First-principles data

According to PET-OMAD-S (machine-learned potential), MgHg2Zn2S5 (Imm2) has a bulk modulus of 64 GPa.
At the PBEsol level, Ta4Nb2MoW5 (I4mm) shows a bulk modulus of 256 GPa.